First-principles data

crystal  system  theory  ¹⁴N nuclear quadrupole coupling constant [MHz]  local spin population from Voronoi analysis [electrons]
wurtzite AlN  Hf-Sc pair (Hf_{Al}–Sc_{Al}), charge -1, spin 1, about Cs symmetry, nucleus: N with 3 Al at 1.86 to 1.87 Å, 1 Sc at 2.13 Å and 1 Hf at 2.79 Å, 2.79 Å from the atom with the most spin  r²SCAN on HSE06 geometries  -1.16  0.077